- hexagonal Ta5Si3: DFT (r2SCAN) near-Fermi-level density of states (DOS, window half-width ≈ 0.4 eV) 0.578 states/eV per atom
- Pt3CoSi4 (space group P2_1/m, No. 11), +3% equibiaxial strain in (010): DFT-PBE near-Fermi-level density of states (DOS, window half-width ≈ 0.4 eV) 0.279 states/eV per atom
- RhCo3 (space group P-6m2, No. 187), at 10 GPa: DFT-PBEsol near-Fermi-level density of states (DOS, window half-width ≈ 0.4 eV) 1.123 states/eV per atom, largest local spin magnetic moment μ_spin 1.572 μB
- ordered W0.5Mo0.5N (space group Cc, No. 9), -1% equibiaxial strain in (001): DFT-PBE near-Fermi-level density of states (DOS, window half-width ≈ 0.4 eV) 0.399 states/eV per atom, strain energy 3.969 meV/atom, mean in-plane stress (negative in compression) -6.324 GPa
- CrPdOSe (space group Pm, No. 6), [100] axis strained uniaxially by -1.5%: DFT (LDA) near-Fermi-level density of states (DOS, window half-width ≈ 0.4 eV) 0.662 states/eV per atom, largest local spin magnetic moment μ_spin 1.909 μB, strain energy 1.253 meV/atom, longitudinal stress in uniaxial tension (+) or compression (−) -1.933 GPa
- Co2Ni3Si10 (space group I4/mmm, No. 139), -1.5% equibiaxial strain in (001): DFT-PBE near-Fermi-level density of states (DOS, window half-width ≈ 0.4 eV) 0.171 states/eV per atom, strain energy 3.849 meV/atom, mean in-plane stress (negative in compression) -3.180 GPa
- TaTe2 (space group Pa-3): AM05 near-Fermi-level density of states (DOS, window half-width ≈ 0.4 eV) 1.189 states/eV per atom
- NbZrSi2O8 (space group I-4m2, No. 119): DFT (LDA) (remark: doubtful) near-Fermi-level density of states (DOS, window half-width ≈ 0.4 eV) 0.254 states/eV per atom
- VO2(R), ferromagnetic: DFT (LDA) near-Fermi-level density of states (DOS, window half-width ≈ 0.4 eV) 0.572 states/eV per atom, DOS spin polarization near EF 73.42 %, largest local spin magnetic moment μ_spin 1.110 μB
- TaMo3S8 (space group P-6m2, No. 187): revTPSS near-Fermi-level density of states (DOS, window half-width ≈ 0.4 eV) 0.170 states/eV per atom
- HfMoTi2O8 (space group C222, No. 21): DFT (LDA) (remark: doubtful: the average over energy may be far from the value at the Fermi level itself, and can even change the other way) near-Fermi-level density of states (DOS, window half-width ≈ 0.4 eV) 0.429 states/eV per atom, DOS spin polarization near EF 52.23 %
- ordered NbS1.5Te0.5 (space group Imm2, No. 44): optB88-vdW near-Fermi-level density of states (DOS, window half-width ≈ 0.4 eV) 0.691 states/eV per atom
- NbSi5C3Ge3 (space group P3m1): DFT (LDA) near-Fermi-level density of states (DOS, window half-width ≈ 0.4 eV) 0.294 states/eV per atom
- HfZr2NbO8 (space group P-4m2): DFT-PBE (remark: doubtful) near-Fermi-level density of states (DOS, window half-width ≈ 0.4 eV) 0.253 states/eV per atom
- Ni, spin-restricted: DFT-PBE (remark: doubtful: the average over energy may be far from the value at the Fermi level itself, and can even change the other way) near-Fermi-level density of states (DOS, window half-width ≈ 0.4 eV) 2.182 states/eV per atom
- ordered W0.5Mo0.5O2 (space group P2_1/c, No. 14), lattice parameters set to WVO4 values: DFT-PBE near-Fermi-level density of states (DOS, window half-width ≈ 0.4 eV) 0.504 states/eV per atom, DOS spin polarization near EF -3.35 %, largest local spin magnetic moment μ_spin 0.614 μB
- inverse trirutile Mn2TeO6 (space group P4_2/mnm, No. 136), [110] axis strained uniaxially by -2%: DFT-PBEsol (remark: doubtful) near-Fermi-level density of states (DOS, window half-width ≈ 0.4 eV) 0.249 states/eV per atom, DOS spin polarization near EF -6.41 %
- Ti5SnN6 (space group C2/m, No. 12): DFT-PBE near-Fermi-level density of states (DOS, window half-width ≈ 0.4 eV) 0.446 states/eV per atom
- In2AlP3 (space group P-3m1), P-3m1 order with 33% unlike pairs: DFT-PBE near-Fermi-level density of states (DOS, window half-width ≈ 0.4 eV) 0.410 states/eV per atom
- W2Nb2Se7Te (space group Pm), -3% biaxial strain in the (001) plane: r2SCAN+D3(BJ) (remark: doubtful: the cell's symmetry or starting geometry may have kept it from a lower structure) near-Fermi-level density of states (DOS, window half-width ≈ 0.4 eV) 0.464 states/eV per atom
- Ti3VO8 (space group C2/m, No. 12): DFT-PBEsol (remark: doubtful) near-Fermi-level density of states (DOS, window half-width ≈ 0.4 eV) 0.286 states/eV per atom, DOS spin polarization near EF 83.04 %
- HfNbN2 (space group C2, No. 5): SCAN near-Fermi-level density of states (DOS, window half-width ≈ 0.4 eV) 0.315 states/eV per atom
- TaTi2C2Si (space group P-6m2, No. 187), [11-20] axis strained uniaxially by -0.8%: DFT (r2SCAN) near-Fermi-level density of states (DOS, window half-width ≈ 0.4 eV) 0.355 states/eV per atom, strain energy 0.746 meV/atom, longitudinal stress in uniaxial tension (+) or compression (−) -2.177 GPa
- HfZr4NbN6 (space group Cm, No. 8): optB86b-vdW near-Fermi-level density of states (DOS, window half-width ≈ 0.4 eV) 0.354 states/eV per atom
- CrTiNbN3 (space group P-3m1, No. 164), P-3m1-type order, 33% pairs of dissimilar atoms: DFT-PBEsol (remark: doubtful) near-Fermi-level density of states (DOS, window half-width ≈ 0.4 eV) 0.445 states/eV per atom, largest local spin magnetic moment μ_spin 2.269 μB, ΔE vs. P3m1 order -1.048 meV/atom
- MgNi4S6 (space group R-3, No. 148): TPSS near-Fermi-level density of states (DOS, window half-width ≈ 0.4 eV) 0.600 states/eV per atom
- Ti3VSi8 (space group Cm, No. 8): DFT (r2SCAN) near-Fermi-level density of states (DOS, window half-width ≈ 0.4 eV) 0.331 states/eV per atom
- NiAsO3 (space group R3c): MS2 (remark: not the ground state) near-Fermi-level density of states (DOS, window half-width ≈ 0.4 eV) 0.211 states/eV per atom, DOS spin polarization near EF 6.00 %, largest local spin magnetic moment μ_spin 1.669 μB
- ordered W0.75Mo0.25S0.5Te1.5 (space group Pm, No. 6), [100] axis strained uniaxially by -2.4%: DFT (LDA) near-Fermi-level density of states (DOS, window half-width ≈ 0.4 eV) 0.278 states/eV per atom
- ZrTiGe2 (space group Pmma), +2% biaxial strain in the (001) plane: DFT-PBE near-Fermi-level density of states (DOS, window half-width ≈ 0.4 eV) 0.596 states/eV per atom, strain energy 8.443 meV/atom, mean in-plane stress (negative in compression) 3.454 GPa
- MoReSn2S8 (space group P3m1, No. 156), ε = +2.4% along [11-20], all other strain components zero: PBE+D3(BJ) near-Fermi-level density of states (DOS, window half-width ≈ 0.4 eV) 0.215 states/eV per atom, strain energy 5.473 meV/atom, longitudinal stress in uniaxial tension (+) or compression (−) 3.838 GPa
- Ru4Pt2NiAl7 (space group P4mm, No. 99), at 2 GPa: DFT (r2SCAN) near-Fermi-level density of states (DOS, window half-width ≈ 0.4 eV) 0.412 states/eV per atom